DFT results

| Formula | Space group | Case | Theory | Remark | Result |
|---|---|---|---|---|---|
| SiHOC(CH$_{3}$)(CHC(CH$_{3}$)(O))* → acac* + SiH* on Pt(111) | - | acac: acetylacetonate | rev-vdW-DF2 | not checked against measurements | energy of reaction with all species adsorbed separately 0.71 eV |
| Si$_{2}$H$_{6}$* → 2 SiH$_{3}$* on Cl-precovered, Si-terminated CoSi$_{2}$(111) (9.9 Cl nm⁻²) | - | cell cross-section 1.12 nm^2 | rev-vdW-DF2 | this method missed its lab check on clean surfaces' barriers; the layer has a lower arrangement that the search missed; the surface itself rearranges; the layer rearranges into a higher form than its reference, and a lower one may exist; may include a further rebuilding of the surface; no saddle, and the path may rise further | peak energy of the proposed reaction pathway with respect to the gaseous reactant 3.92 eV |
| gas-phase reaction W(PF3)5 → W(PF3)4 + PF3 | - | - | a collision-limit estimate on r²SCAN-D4//PBE0-D3(BJ) | not checked against measurements | upper limit of log10 k∞ (k∞ in s⁻¹) at 200 °C -2.8; upper limit of log10 k∞ (k∞ in s⁻¹) at 300 °C 1.0; upper limit of log10 k∞ (k∞ in s⁻¹) at 400 °C 3.7 |
| amorphous-phase ZrF$_{4}$ | - | reaction Zr(hfac)2* + F* + Hhfac(g) → Zr(hfac)3* + HF(g) at a top Zr atom (originally bonded to 6 F), 1.39 nm^2 surface supercell | ωB97M-V//r²SCAN+rVV10 | not checked against measurements; a state may be metastable; crowded by its periodic images; one site of one small amorphous model | energy change on ligand uptake 0.45 eV |
| amorphous InZnO_x (In/Zn = 1/5) | - | O atom (bonded to 3 Zn; to 4 Zn without the defect; 3.20 Å from the defect) at an O vacancy holding one H (charge +1; as H on metal; the missing O was bonded to 4 Zn; nearest metals Zn at 1.9 Å, Zn at 2.0 Å, Zn at 2.1 Å, Zn at 2.1 Å and Zn at 3.5 Å) | LAK on r²SCAN geometries | such values missed their lab check; a learned potential made the glass | ¹⁷O quadrupole coupling constant (C_Q) 4.18 MHz |
| amorphous multicomponent oxide with In, Ga and Zn cations in a mole ratio of 5:1:6 | - | O atom (bonded to 3 In and 1 Zn at 2.01 to 2.36 Å), pristine structure from quench run 7 | r²SCAN with semicore states | such values missed their lab check; a learned potential made the glass | ¹⁷O quadrupole coupling constant (C_Q) -1.62 MHz |
| amorphous In-Ga-Zn oxide (In:Ga:Zn = 1:4:1) | - | Ga atom (bonded to 5 O; 3.90 Å from the defect) at interstitial H (charge -1; as H on metal; nearest metals Ga at 1.6 Å, Ga at 1.6 Å, Ga at 2.5 Å, Ga at 3.1 Å and Ga at 3.3 Å) | DFT (r2SCAN) | not checked against measurements; a learned potential made the glass; usually not the lowest form at this charge; includes a lasting rearrangement of the glass; without the cell's charged background, about 0.2 eV higher per unit of positive charge; with the core hole its sign may differ | Ga 1s binding energy shift without final-state effects, relative to the Ga average in the defect-free film 0.18 eV; change in the atom's initial-state Ga 1s binding energy on introducing the defect 0.13 eV |
| P impurity at the bcc W Σ5 (310)[001] symmetric tilt GB | - | interstitially segregated, 1.26 solute atoms per square nanometre | PBEsol + Landauer transport | the same calculation in r2SCAN missed its lab check on pure metals' clean boundaries; may not be converged | excess specific resistance relative to the clean boundary 0.040 fΩ m²; resistance-area product 1.07 fΩ m²; R̄ 50.4 %; areal Landauer conductance 0.4716 ×10¹⁵ S/m² |
| hydroxylated m-HfO$_{2}$($\bar{1}$11) with 2.3 terminal OH, 2.3 bridging OH and 2.3 H$_{2}$O per nm² | - | C atom (in C4H10AlO; bonded to 3 H and C; one of 2 alike) of the adsorbed product of the step O-H* + AlMe2(OiPr) → O-AlMe(OiPr)* + CH4, adsorbate coverage of 0.76 per nm² | HSE06 ΔSCF on r²SCAN+rVV10 geometries | its lab check passed, but had no case like this; the product may have lower forms | C 1s binding energy (referenced to the vacuum level of the adsorbate-free surface, calibrated to one measured line) 289.68 eV |
| hexagonal lanthanum oxide | #164 | Mn$_{La}$, charge 0, spin 2, about C1 symmetry, nucleus: La with 7 O at 2.34 to 2.98 Å, 3.91 Å from the atom with the most spin | PBEsol on HSE06 geometries | - | net spin within the atom's Voronoi cell 0.005 electrons |
| 3C-silicon carbide | - | Mg$_{Si}$, 3C polytype, charge -1, spin 1/2, about C3v symmetry, nucleus: Si with 4 C at 1.88 to 1.89 Å, 3.38 Å from the atom with the most spin, mean of 3 alike | PBEsol on HSE06 geometries | the isotropic part lacks core polarization | isotropic hyperfine constant a(²⁹Si) 3.11 MHz; anisotropic ²⁹Si hyperfine constant b (A∥ = a + 2b) -0.22 MHz |
| amorphous In-Ga oxide (In:Ga = 1:5) | - | H on metal at interstitial H (charge -1) | HSE06 on r²SCAN geometries | such values missed their lab check, which had only other elements; a learned potential made the glass; some sites include a lasting rearrangement of the glass; most sites probably have a lower form | average absolute value of C_Q(²H) across 32 sites 0.071 MHz; unsigned quadrupolar coupling C_Q of the ²H nucleus, lowest value among 32 sites 0.040 MHz; maximum magnitude of the ²H quadrupolar coupling constant C_Q over 32 sites 0.093 MHz; 1σ variation over 32 sites in the unsigned ²H NMR quadrupolar coupling C_Q 0.015 MHz; average of abs(C_Q) for hydrogen-2 over the 14 sites where it is bound to 1 Ga 0.079 MHz; average of abs(C_Q) for hydrogen-2 over the 6 sites where it is bound to 2 Ga 0.063 MHz |